Formula; Symmetry; Case; Theory; Workfunction [eV]
ordered NiGe0.5Si0.5; P2_1/m; (001)-oriented surface, Ge termination above Ni; DFT-r2SCAN; 4.5
HfZrAu; I4mm; (001)-oriented surface, Zr termination above Hf; DFT-r2SCAN; 3.8
ScTiCu4In2; P4/mmm; (101)-oriented surface, a half-occupied layer of In termination above Cu; DFT-r2SCAN; 4.5
YScPd; Pnma; (001) surface, ending in Y over Pd; DFT-r2SCAN; 2.8
ZrTiAs; I4/mmm; (101)-oriented surface, As termination above Ti; DFT-r2SCAN; 4.2
Heusler ScPt2Sn; -; (100)-oriented surface, a half-occupied layer of Pt termination above ScSn; DFT-r2SCAN; 4.5
SrNiIn4; Cmcm; (010) surface, ending in In over Sr; DFT-r2SCAN; 3.6
NpBe13; Fm-3c; (111)-oriented surface, 3 Be termination above Be; DFT-r2SCAN; 4.7
Sc2HfAlC; P4/mmm; (100)-oriented surface, ScAl termination above ScHfC; DFT-r2SCAN; 3.2
Mo4CrSi3; I4/mcm; (100)-oriented surface, Mo termination above Si; DFT-r2SCAN; 4.1
FeIr7; Fm-3m; (100)-oriented surface, FeIr3 termination above 4 Ir; DFT-r2SCAN; 5.3
copper disulfide; Pnnm; (100)-oriented surface, S termination above Cu; DFT-r2SCAN; 5.3
Y3Mg3AgAu2; P-62m; (11-21) surface, ending in 2 Au over 2 Y; DFT-r2SCAN; 3.5
Co4Pt5; I4/mmm; (100)-oriented surface, Co2Pt termination above Co2Pt; DFT-r2SCAN; 4.5